First-principles data

| Compound | System | Method | Remark | Log10 of the rate constant of crossing the barrier in s⁻¹ (from the adsorbed state, 800 °C) | Log10 of the rate constant of crossing the barrier in s⁻¹ (from the adsorbed state, 1000 °C) |
|---|---|---|---|---|---|
| clean Si(001)-2×1 with rebonded SB steps | reaction SiH3Cl(g) → SiH2Cl* + H* (dissociative adsorption) at the two atoms of the upper terrace's last dimer (bare Si and bare Si), 4.73 nm² cell | transition-state theory on r²SCAN+rVV10 | this method missed its lab check on barriers; the steps were kept buckled, though a level form with spins is lower in some methods | 10.8 | 10.9 |